Computed values

Task: estimate the PET-OMat-S (machine-learned potential) result for TiRhZn intermetallic (space group P4mm).
Answer: second-order elastic constant C44 68.48 GPa, Poisson's ratio νH in the Hill approximation 0.324, speed of sound (longitudinal, polycrystalline) 5.023 km/s, vt (polycrystal) 2.566 km/s and Debye temperature derived from elastic moduli 347.4 K

Task: estimate the SevenNet-l3i5 (machine-learned potential) result for Al7P4Sb3 (space group R3).
Answer: second-order elastic constant C44 27.88 GPa, Poisson's ratio νH in the Hill approximation 0.289, empirically estimated Vickers hardness 4.627 GPa, speed of sound (longitudinal, polycrystalline) 5.619 km/s, vt (polycrystal) 3.063 km/s and Debye temperature derived from elastic moduli 349.6 K

Task: estimate the PET-OMat-S (machine-learned potential) result for Ti2GaN (titanium gallium nitride) (space group R-3m).
Answer: second-order elastic constant C44 81.01 GPa, Poisson's ratio νH in the Hill approximation 0.253, speed of sound (longitudinal, polycrystalline) 6.691 km/s, vt (polycrystal) 3.846 km/s and Debye temperature derived from elastic moduli 538.1 K

Task: estimate the PET-OMAD-S+D3(BJ) (machine-learned potential) result for Cd2Be3S2Te3 (space group R3m).
Answer: second-order elastic constant C44 20.62 GPa, Poisson's ratio νH in the Hill approximation 0.330, speed of sound (longitudinal, polycrystalline) 4.178 km/s, vt (polycrystal) 2.103 km/s and Debye temperature derived from elastic moduli 249.5 K

Q: What does PET-OMat-S (machine-learned potential) give for In2BP2Sb (space group P3m1) (remark: doubtful: the cell is unstable against strain in DFT)?
A: The second-order elastic constant C44 is 24.41 GPa, the Poisson's ratio νH in the Hill approximation is 0.414 and the empirically estimated Vickers hardness is 1.410 GPa.

Q: What does PBEsol+D3(BJ)-ATM give for RbK2P (rubidium potassium phosphide) (space group Fm-3m)?
A: The second-order elastic constant C44 is 19.42 GPa, the Poisson's ratio νH in the Hill approximation is 0.252, the speed of sound (longitudinal, polycrystalline) is 3.615 km/s, the vt (polycrystal) is 2.080 km/s and the Debye temperature derived from elastic moduli is 224.3 K.

Q: What does PET-MAD-S 1.6 (machine-learned potential) give for LaScSe2 (lanthanum scandium selenide) (space group R3m)?
A: The second-order elastic constant C44 is 54.34 GPa, the Poisson's ratio νH in the Hill approximation is 0.275, the speed of sound (longitudinal, polycrystalline) is 4.729 km/s, the vt (polycrystal) is 2.635 km/s and the Debye temperature derived from elastic moduli is 300.7 K.

Task: estimate the PET-OMat-S (machine-learned potential) result for V2ZnN (vanadium zinc nitride) (space group R-3m).
Answer: second-order elastic constant C44 71.86 GPa, Poisson's ratio νH in the Hill approximation 0.262, speed of sound (longitudinal, polycrystalline) 6.229 km/s, vt (polycrystal) 3.535 km/s and Debye temperature derived from elastic moduli 513.0 K

Q: What does PBEsol give for MgHgSi2P4 (space group I-4)?
A: The second-order elastic constant C44 is 50.07 GPa, the Poisson's ratio νH in the Hill approximation is 0.300, the speed of sound (longitudinal, polycrystalline) is 5.674 km/s, the vt (polycrystal) is 3.030 km/s and the Debye temperature derived from elastic moduli is 366.6 K.

Q: What does PET-OMAD-S (machine-learned potential) give for RbMgInBr6 (rubidium magnesium indium bromide) (space group P312)?
A: The second-order elastic constant C44 is 5.69 GPa, the Poisson's ratio νH in the Hill approximation is 0.304, the speed of sound (longitudinal, polycrystalline) is 2.585 km/s, the vt (polycrystal) is 1.373 km/s and the Debye temperature derived from elastic moduli is 139.6 K.

Q: What does PBEsol give for LuPdCuSn intermetallic (space group F-43m)?
A: The second-order elastic constant C44 is 51.05 GPa, the Poisson's ratio νH in the Hill approximation is 0.383, the speed of sound (longitudinal, polycrystalline) is 3.817 km/s, the vt (polycrystal) is 1.660 km/s and the Debye temperature derived from elastic moduli is 214.9 K.

Q: What does MACE-MPA-0 (machine-learned potential) give for CsRbInGaO4 (space group I-4)?
A: The second-order elastic constant C44 is 20.79 GPa, the highest Γ-point phonon frequency of the simulation cell is 686.5 cm-1, the energy of mixing ΔE_mix (reference states: CsRbGa2O4 and CsRbIn2O4, both in space group I-4) is 4.939 meV per atom, the Poisson's ratio νH in the Hill approximation is 0.347, the speed of sound (longitudinal, polycrystalline) is 3.841 km/s and the vt (polycrystal) is 1.857 km/s.

Q: What does PBEsol give for ordered GeS0.8Te0.2 (space group R-3m)?
A: The second-order elastic constant C44 is 71.66 GPa, the Poisson's ratio νH in the Hill approximation is 0.207, the speed of sound (longitudinal, polycrystalline) is 5.137 km/s, the vt (polycrystal) is 3.123 km/s and the Debye temperature derived from elastic moduli is 376.8 K.

Q: What does PBEsol give for In2GaNAs2 (space group I-4m2)?
A: The second-order elastic constant C44 is 43.46 GPa, the Poisson's ratio νH in the Hill approximation is 0.310, the empirically estimated Vickers hardness is 5.133 GPa, the speed of sound (longitudinal, polycrystalline) is 4.559 km/s, the vt (polycrystal) is 2.392 km/s and the Debye temperature derived from elastic moduli is 286.1 K.

Q: What does PET-OMAD-S (machine-learned potential) give for Rh2InSn intermetallic (space group P4/mmm)?
A: The second-order elastic constant C44 is 58.75 GPa, the Poisson's ratio νH in the Hill approximation is 0.357, the speed of sound (longitudinal, polycrystalline) is 4.500 km/s, the vt (polycrystal) is 2.120 km/s and the Debye temperature derived from elastic moduli is 279.8 K.

Task: estimate the PBEsol result for CsKLiP (cesium potassium lithium phosphide) (space group R3m).
Answer: second-order elastic constant C44 0.99 GPa and Poisson's ratio νH in the Hill approximation 0.237

Q: What does PET-OMAD-S (machine-learned potential) give for CsLi2TeCl (space group I4mm)?
A: The second-order elastic constant C44 is 0.74 GPa, the Poisson's ratio νH in the Hill approximation is 0.338, the speed of sound (longitudinal, polycrystalline) is 2.327 km/s, the vt (polycrystal) is 1.151 km/s and the Debye temperature derived from elastic moduli is 126.0 K.

Task: estimate the r2SCAN result for Pd2P (palladium phosphide) (space group Fm-3m).
Answer: second-order elastic constant C44 41.98 GPa, Poisson's ratio νH in the Hill approximation 0.391, speed of sound (longitudinal, polycrystalline) 5.027 km/s, vt (polycrystal) 2.124 km/s and Debye temperature derived from elastic moduli 287.5 K

Q: What does HSE06 give for NbCoPdSi2 (niobium cobalt palladium silicide) (space group I-4m2) (remark: doubtful)?
A: The second-order elastic constant C44 is 71.26 GPa, the Poisson's ratio νH in the Hill approximation is 0.353, the speed of sound (longitudinal, polycrystalline) is 6.002 km/s, the vt (polycrystal) is 2.860 km/s and the Debye temperature derived from elastic moduli is 396.1 K.

Q: What does PET-OMat-S+D3(BJ) (machine-learned potential) give for Li4CaAs2 (lithium calcium arsenide) (space group R-3m)?
A: The second-order elastic constant C44 is 35.97 GPa, the Poisson's ratio νH in the Hill approximation is 0.143, the speed of sound (longitudinal, polycrystalline) is 5.732 km/s, the vt (polycrystal) is 3.700 km/s and the Debye temperature derived from elastic moduli is 471.9 K.

Q: What does PBEsol give for AgCuCdSnS4 (space group I-4)?
A: The second-order elastic constant C44 is 28.55 GPa, the highest Γ-point phonon frequency of the simulation cell is 315.7 cm-1, the Poisson's ratio νH in the Hill approximation is 0.364, the speed of sound (longitudinal, polycrystalline) is 4.376 km/s, the vt (polycrystal) is 2.022 km/s and the Debye temperature derived from elastic moduli is 241.5 K.

Q: What does rVV10 give for SnPbSi2Se6 (space group P312)?
A: The second-order elastic constant C44 is 2.10 GPa and the Poisson's ratio νH in the Hill approximation is 0.342.

Q: What does PET-OMAD-S (machine-learned potential) give for ordered GaP0.25As0.75 (space group I-42m)?
A: The second-order elastic constant C44 is 50.47 GPa, the Poisson's ratio νH in the Hill approximation is 0.258, the empirically estimated Vickers hardness is 5.843 GPa, the speed of sound (longitudinal, polycrystalline) is 4.852 km/s, the vt (polycrystal) is 2.770 km/s and the Debye temperature derived from elastic moduli is 327.1 K.

Task: estimate the LDA result for MgYCu2 (space group Fm-3m).
Answer: second-order elastic constant C44 26.83 GPa, Poisson's ratio νH in the Hill approximation 0.359, speed of sound (longitudinal, polycrystalline) 4.534 km/s, vt (polycrystal) 2.124 km/s and Debye temperature derived from elastic moduli 276.8 K

Q: What does PET-OMat-S (machine-learned potential) give for CaLaYZn (space group I4/mmm)?
A: The second-order elastic constant C44 is 20.36 GPa, the Poisson's ratio νH in the Hill approximation is 0.263, the speed of sound (longitudinal, polycrystalline) is 3.427 km/s, the vt (polycrystal) is 1.944 km/s and the Debye temperature derived from elastic moduli is 202.7 K.

Task: estimate the PET-OMat-S+D3(BJ) (machine-learned potential) result for ordered Mg0.8Zn0.2O (space group I4/mmm).
Answer: second-order elastic constant C44 127.5 GPa, Poisson's ratio νH in the Hill approximation 0.222, speed of sound (longitudinal, polycrystalline) 8.629 km/s, vt (polycrystal) 5.157 km/s and Debye temperature derived from elastic moduli 802.9 K

Task: estimate the PET-OMat-S (machine-learned potential) result for BaAuCdGe2 (barium gold cadmium germanide) (space group I-4m2).
Answer: second-order elastic constant C44 28.84 GPa, Poisson's ratio νH in the Hill approximation 0.288, speed of sound (longitudinal, polycrystalline) 3.338 km/s, vt (polycrystal) 1.821 km/s and Debye temperature derived from elastic moduli 208.3 K

Task: estimate the PET-MAD-S 1.6 (machine-learned potential) result for Sr3AsIBr2 (space group P4/mmm).
Answer: second-order elastic constant C44 16.80 GPa, Poisson's ratio νH in the Hill approximation 0.218, speed of sound (longitudinal, polycrystalline) 3.893 km/s, vt (polycrystal) 2.337 km/s and Debye temperature derived from elastic moduli 231.8 K

Q: What does PET-OMat-S+D3(BJ) (machine-learned potential) give for Sc2S2Se (space group R-3m)?
A: The second-order elastic constant C44 is 13.02 GPa and the Poisson's ratio νH in the Hill approximation is 0.259.

Task: estimate the PET-MAD-S 1.6 (machine-learned potential) result for Ba2Zn2SiGa (space group P-6m2).
Answer: second-order elastic constant C44 23.52 GPa, Poisson's ratio νH in the Hill approximation 0.274, speed of sound (longitudinal, polycrystalline) 3.620 km/s, vt (polycrystal) 2.021 km/s and Debye temperature derived from elastic moduli 221.6 K

Q: What does MACE-MPA-0 (machine-learned potential) give for Ca2Pd3Ag intermetallic (space group R-3m)?
A: The second-order elastic constant C44 is 27.94 GPa, the Poisson's ratio νH in the Hill approximation is 0.301, the speed of sound (longitudinal, polycrystalline) is 4.154 km/s, the vt (polycrystal) is 2.215 km/s and the Debye temperature derived from elastic moduli is 271.1 K.

Task: estimate the PET-OMat-S (machine-learned potential) result for Ag2InGaSe4 (silver indium gallium selenide) (space group I-42m).
Answer: second-order elastic constant C44 22.40 GPa, Poisson's ratio νH in the Hill approximation 0.348, speed of sound (longitudinal, polycrystalline) 3.562 km/s, vt (polycrystal) 1.720 km/s and Debye temperature derived from elastic moduli 191.1 K